| crystal | symmetry | case | functional | remark | γ_surf [J/m2] |
|---|---|---|---|---|---|
| triclinic Nb2Sr6O11(1-11) surface | P1, No. 1 | - | r²SCAN | may be polar | 1.11 |
| orthorhombic ZnYCsTe3(011) surface | Cmcm, No. 63 | - | r²SCAN | - | 0.29 |
| MgCo2O4 | Fd-3m | (311) surface, no spin | r²SCAN+U | - | 2.29 |
| tetragonal Hf3GeO8(112) surface | I-42m, No. 121 | - | r²SCAN | - | 1.52 |
| orthorhombic Sn2Co2Sc(001) surface | Pmmn, No. 59 | - | r²SCAN | - | 1.18 |
| cubic Ir4NaSb12(310) surface | Im-3, No. 204 | - | r²SCAN | - | 0.95 |
| hexagonal GaCo3Nb2(11-21) surface | P6_3/mmc, No. 194 | - | r²SCAN | - | 2.57 |
| Nb5Ir | Cmmm | (001) surface | r²SCAN | - | 2.51 |
| Ta2MnAl3 | P63/mmc | (11-20) surface | r²SCAN | - | 2.15 |
| rhombohedral Co3Ta(01-12) surface | R-3m, No. 166 | - | r²SCAN | - | 2.66 |
| Heusler AlMnPd2(221) surface | Fm-3m, No. 225 | - | r²SCAN | - | 1.60 |
| orthorhombic Ga6Ba5O14(110) surface | Cmc2_1, No. 36 | - | r²SCAN | perhaps lowered by a distortion | 0.77 |
| SmAsTe | Pnma | (112) surface | r²SCAN+rVV10 | - | 0.95 |
| tetragonal ZnTi3O(100) surface | P4/mbm, No. 127 | - | PBEsol | - | 2.16 |
| rhombohedral GeSb3Te6(0001) surface | R3, No. 146 | - | r²SCAN+rVV10 | - | 0.27 |
| monoclinic CdAg2SiTeSe3(010) surface | Cm, No. 8 | - | r²SCAN+rVV10 | - | 0.51 |
| tetragonal W3Ge4(112) surface | I4/mmm, No. 139 | - | r²SCAN | - | 1.83 |
| monoclinic BaC2(10-1) surface | C2/c, No. 15 | - | r²SCAN | - | 0.34 |
| hexagonal LaSeF(11-24) surface | P6_3/mmc, No. 194 | - | r²SCAN | - | 0.74 |
| Sb3S4Cl | C2/m | (40-1) surface | r²SCAN | - | 0.05 |
| CaCu3Ga2 | Cmmm | (221) surface | r²SCAN | - | 1.17 |
| ilmenite-type TlSbO3 | R-3 | (0001) surface | r²SCAN+rVV10 | - | 0.14 |
| BiRhTe | P213 | (201) surface | r²SCAN | - | 0.94 |
| orthorhombic Sn4Pd2Pr(310) surface | Cmcm, No. 63 | - | r²SCAN+rVV10 | - | 1.13 |
| orthorhombic CrV2Ti(001) surface | Immm, No. 71 | - | r²SCAN | - | 2.27 |
| defect chalcopyrite HgGa2Te4 | I-4 | (101) surface | r²SCAN | - | 0.31 |
| triclinic Ni3MgO6(-113) surface | P-1, No. 2 | - | r²SCAN | - | 0.89 |
| rhombohedral Sb4Te2Se(10-17) surface | R-3m, No. 166 | - | r²SCAN+D4 | perhaps lowered by a distortion | 0.42 |
| tetragonal SnInPd2Ba(201) surface | P4/nmm, No. 129 | - | r²SCAN | - | 0.80 |
| cubic SnAg2Mg(111) surface | Fm-3m, No. 225 | - | r²SCAN | - | 0.55 |
| AgMgGaSe3 | Cc | (110) surface | r²SCAN+rVV10 | - | 0.58 |
| Bi3SiS6 | Cmc21 | (130) surface | r²SCAN+rVV10 | perhaps lowered by a distortion | 0.26 |